rev-vdW-DF2 on r2SCAN+rVV10 geometries gives the reaction B-N + H2S → B-SH + H-N of one molecule with one B-N bond in threefold-coordinated (sp²) amorphous BN (single site chosen for a low-energy TS and product: bond length 1.48 Å, B under attack bound to 3 N, departing N bound to 3 B with angles of 102° and 143° to that bond) (remark: the same calculation in r2SCAN+rVV10 missed its lab check on reaction energies; the glass is a bond-switching model; other bonds change too) a reaction energy (from the free gas and the empty glass, negative if favourable) of -2.01 eV.
r2SCAN+rVV10//rev-vdW-DF2 predicts that CH3CH2CH2CH* dissociation to CH3CH2CH2C* + H* at the (100) surface of rhodium (remark: not checked against measurements) has a reaction energy (each species adsorbed separately) of -0.87 eV.
r2SCAN+rVV10//rev-vdW-DF2 predicts that CHCN* → CH* + CN* on Al/Ru-terminated RuAl(110) (remark: not checked against measurements; the slab's lower magnetic state isn't used) has a reaction energy (each species adsorbed separately) of -1.00 eV.
RPBE//rev-vdW-DF2 predicts that the reaction AlH(dmap)* → Al(dmap)* + H* on Al-terminated NiAl(100) (dmap: 1-dimethylamino-2-propoxide) (remark: this method puts whole depositions too far uphill) has a reaction energy (each species adsorbed separately) of -0.11 eV.